Computed values

Crystal; Space group; System; Method; Remark; Result
RbCrF₆; R3̄; -; HSE03; doubtful; magnetic moment per atom 0.12 Bohr magnetons per atom
bcc Nb; -; uniaxial strain ∥ [001]: -1.5%; HSE; -; "DOS within ~0.2 eV of EF 1.242 states/eV per atom; mean carrier speed at the Fermi energy 6.731 10⁵ m/s"
Sn3TeSe5; P3m1; -; rVV10; -; heat of formation -0.25 eV/atom
NaF3; R-3m; -; r²SCAN; -; heat of formation -1.45 eV/atom